Simulation summary

Task: estimate the r2SCAN result for orthorhombic Y3Zn11 [Immm].
Answer: colour CIELAB (L*) 80, colour CIELAB (a*) 3, colour CIELAB (b*) -1 and colour CIELAB (C*) 3

Q: What does r²SCAN+rVV10 give for cubic Br12Ge3PbRb4 [Im-3m]?
A: The calculated band gap is 0.78 eV.

Task: estimate the r2SCAN result for tetragonal NbTi3 [I4/mmm].
Answer: calculated band gap 0.00 eV
Experiment gives NbTi3 (phase not stated) a band gap of 0 eV (a metal, no gap).

Task: estimate the r2SCAN result for tetragonal LuNiOsSi2 [I-4m2].
Answer: plasma frequency 4.36 eV, rms Fermi velocity 5.51 ×10⁵ m/s, resistivity times mean free path 15.6 ×10⁻¹⁶ Ω m², lowest plasma frequency 3.89 eV, highest plasma frequency 5.18 eV and resistivity times mean free path along best axis 12.1 ×10⁻¹⁶ Ω m²

Q: What does r²SCAN+rVV10 give for triclinic C16H14CuIN2S3 [P-1]?
A: The shear modulus is 4.4 GPa, the Young's modulus is 11.7 GPa, the Poisson ratio is 0.34, the density is 2.00 g/cm³, the hydrostatic bulk modulus is 9.7 GPa and the universal anisotropy index is 3.5.

Q: What does r2SCAN give for tetragonal Ge3La2PtRh4 [P-4m2]?
A: The field gradient Vzz (La) is 3.44 ×10²¹ V/m², the field gradient's asymmetry (La) is 0.49, the quadrupole coupling size (La) is 17.1 MHz and the highest NQR line (La) is 3.58 MHz.

Q: What does r2SCAN give for tetragonal Ca2In3MgZn4 [P-4m2]?
A: The nearest neighbours (Zn–In) is 2.60 Å, the nearest neighbours (Mg–Zn) is 2.74 Å and the nearest neighbours (Ca–In) is 3.35 Å.

Q: What does r²SCAN+rVV10 give for orthorhombic SbSCl (antimony sulfochloride) [Pnma]?
A: The volume is 25.3 Å³ per atom.

Q: What does r²SCAN+rVV10 give for C16H13BrO2S [P-1]?
A: The electrons per atom (filled shells, S 3p) is 2.8, the band centre from the valence band top (filled shells, S 3p) is -5.30 eV, the electrons per atom (filled shells, Br 4p) is 5.0 and the band centre from the valence band top (filled shells, Br 4p) is -2.62 eV.

Task: estimate the r²SCAN+rVV10 result for monoclinic C15H18O3S2 [Cc].
Answer: distance to the next valence band 0.00 eV

Task: estimate the r²SCAN+U result for AlTiV2O6 [R3].
Answer: electrons per atom (filled shells, O 2p) 5.0 and band centre from the valence band top (filled shells, O 2p) -5.21 eV

Q: What does r²SCAN+rVV10 give for orthorhombic AgO7Se2Ta [Cmcm]?
A: The electron mass (along c) is 0.61 m_e, the electron mass (along a) is 3.5 m_e and the electron mass (along b) is 3.7 m_e.

Task: estimate the r²SCAN+rVV10 shifted to the HSE06 gap result for triclinic CuPS5Ti [P-1].
Answer: refractive index at long wavelengths 2.73, electronic permittivity 7.46, refractive index at 589 nm 3.40, birefringence at long wavelengths 0.264, birefringence at 589 nm 0.854 and onset of direct absorption at 1 per μm 1.79 eV

Task: estimate the r2SCAN result for Mn2RhZn [F-43m].
Answer: interband ε2 (3 eV) 19 and interband ε2 (5 eV) 6.0

Q: What does r2SCAN give for Y2Mg2Cu3 [C2/m]?
A: The energy of formation is -0.12 eV per atom.

Task: estimate the r2SCAN result for SrCo2Si [R-3m].
Answer: field gradient Vzz (Sr) -11.1 ×10²¹ V/m², field gradient's asymmetry (Sr) 0.00, quadrupole coupling size (Sr) 81.8 MHz, highest NQR line (Sr) 13.6 MHz, field gradient Vzz (Co) 4.40 ×10²¹ V/m² and field gradient's asymmetry (Co) 0.00

Task: estimate the r²SCAN+rVV10 result for triclinic C7H7NO3 [P-1].
Answer: gap slope with pressure -110 meV/GPa, calculated gap slope with log volume 1.29 eV, calculated least direct gap slope with log volume 0.78 eV and hydrostatic bulk modulus 11.8 GPa

Task: estimate the r2SCAN result for trigonal MgO6Pt2 [P-31m].
Answer: elastic constant (C11) 289 GPa, elastic constant (C12) 127 GPa, elastic constant (C13) 99.6 GPa, elastic constant (C33) 143 GPa, elastic constant (C44) 71.4 GPa and elastic constant (C15) -18.9 GPa

Q: What does r2SCAN give for LiAu2 [Cmcm]?
A: The states at the Fermi level is 0.21 per eV per atom.

Q: What does r²SCAN+rVV10 give for monoclinic AgNp3S8Tl2 [Cm]?
A: The electrons per atom (filled shells, Tl 6s) is 1.9, the band centre from the valence band top (filled shells, Tl 6s) is -4.10 eV, the electrons per atom (filled shells, Tl 6p) is 0.9, the electrons per atom (filled shells, Ag 4d) is 9.7, the band centre from the valence band top (filled shells, Ag 4d) is -3.67 eV and the electrons per atom (filled shells, Np 6d) is 2.3.

Q: What does r2SCAN give for monoclinic AgAu2Zn6 [C2/m]?
A: The resistivity times mean free path along worst axis is 11.4 ×10⁻¹⁶ Ω m².

Task: estimate the r2SCAN result for LaCuSn3 [Cmmm].
Answer: quadrupole coupling size (Cu) 3.71 MHz and highest NQR line (Cu) 1.99 MHz

Q: What does r2SCAN give for monoclinic KSm(SO4)2·H2O [P2_1/c]?
A: The electrons per atom (filled shells, K 3p) is 6.0, the band centre from the valence band top (filled shells, K 3p) is -10.68 eV, the electrons per atom (filled shells, Sm 5d) is 1.1, the band centre from the valence band top (filled shells, Sm 5d) is -3.80 eV, the electrons per atom (filled shells, H 1s) is 0.4 and the band centre from the valence band top (filled shells, H 1s) is -6.82 eV.

Q: What does r²SCAN+rVV10 shifted to the HSE06 gap give for cubic KNa2Sb [Fm-3m]?
A: The direct absorption at 589 nm is 4.9 per μm and the efficiency of an ideal solar cell 0.5 μm thick by direct absorption is 29.7 %.